DFT results

According to TM, Pb₂MgSSe₂ (No. 44) has a computed energy band gap of 0.45 eV. According to r²SCAN, MgZn3O4 (I-42m) (-0.5% uniaxial strain along [100]) has an energy relative to the unstrained structure of 0.063 meV per atom and an axial stress under uniaxial loading (tensile positive) of -0.288 GPa. At the PBEsol level, YIn₂Ga₂N₅ (No. 44) shows an enthalpy of formation of -0.45 eV atom⁻¹. At the PET-OMAD-S (machine-learned potential) level, InGaAl₃N₅ (No. 160) (+3% (0001) biaxial strain) shows a V/N of 12.2 Å3/atom. According to LDA, CdCu₂Zn₄ (No. 139) has a DOS within ~0.2 eV of EF of 0.300 states/eV per atom. At the MACE-MPA-0 (machine-learned potential) level, EuRuIrGe2 (F222) shows an ω_max(Γ) of the simulation cell of 244.9 cm-1. At the BLYP level, Li₂RbPS₄ (No. 121) (remark: doubtful: it includes the strain energy of another functional's geometry) shows an enthalpy of formation of -1.00 eV atom⁻¹. According to v2-sregTM, CuAlSTe (No. 9) has a computed energy band gap of 1.64 eV. According to r²SCAN, IrCuAl4 (I422) has a resistivity ρ at 300 K of 19.1 uOhm cm. At the PBEsol level, VZn₃ (No. 69) shows a crystal density of 7.460 g/cm^3, an average nearest-neighbour interatomic distance of 2.614 Å and an average bond length from Zn to its 12 closest atoms of 2.747 Å. According to LDA, RbScTe2 (P63/mmc) (+1.6% biaxial strain in the (0001) plane) has an energy relative to the unstrained structure of 2.791 meV per atom and an average of the two in-plane principal stresses (tension taken as positive) of 1.019 GPa. According to PBEsol, CuNbO3 (C2/m) (+2.4% biaxial strain in the (001) plane, other dimensions held) (remark: doubtful) has an ε(0) of 18.4. According to HISS, TaRuCoZn (No. 216) has a G_VRH of 143.8 GPa, a Hill Young's modulus EH of 362.8 GPa, an elastic constant C11 of 407.2 GPa, an elastic constant C12 of 176.9 GPa, an elastic constant C44 of 166.8 GPa and a Poisson's ratio νH in the Hill approximation of 0.262. At the N12-SX level, Cs₂RbNa₃As₂ (No. 166) shows an electron effective mass m* of 0.14 mₑ. At the PET-OMat-S (machine-learned potential) level, Hf₃NbCN₃ (No. 156) shows a V/N of 11.7 Å3/atom. At the r²SCAN level, MgHfIrAl (No. 216) shows an electron effective mass m* of 1.25 mₑ.